First-principles data

1. bare tungsten(110), reaction [C6H5N]H* + MoOCl4 → [C6H5N]MoCl4(OH)* at a full inhibitor layer of aniline (bound by aniline → C6H6N* + ½ H2; 2.7 per nm²), at a gas pressure of 10 Pa, in a 1.48 nm² simulation cell: transition-state theory on r²SCAN+rVV10 (remark: not checked against measurements; with estimated vibrations) Arrhenius activation energy at 400 °C, relative to the adsorbed state 0.94 eV, log10 A (s⁻¹), reaction from the adsorbed state, 400 °C 13.2, log10 of the surface reaction rate constant relative to the adsorbed state, k in s⁻¹, T = 400 °C 6.2, base-10 logarithm of the reverse rate coefficient in s⁻¹ at 400 °C 12.4, lg(r_f / s⁻¹) per site, reverse reaction excluded, T = 400 °C 4.1
2. (NH2 + H)/Si(100)-(2×1) (1 NH2 and 1 H per dimer, all NH2 on the same side of the row), reaction [C4H9S]* + MoO2Cl2 → Cl* + [C4H9S]MoO2Cl at a full inhibitor layer of butanethiol (bound by BuSH + NH2* → C4H9S* + NH3; 3.4 per nm²), at a gas pressure of 10 Pa, in a 1.18 nm² simulation cell: transition-state theory on optB88-vdW//r²SCAN+rVV10 (remark: not checked against measurements; an unconfirmed saddle; with estimated vibrations) Arrhenius activation energy at 400 °C, relative to the adsorbed state 1.16 eV, log10 of the surface reaction rate constant relative to the adsorbed state, k in s⁻¹, T = 400 °C 1.6, base-10 logarithm of the reverse rate coefficient in s⁻¹ at 400 °C 2.6, log10 of the reactive uptake coefficient at 400 °C -12.0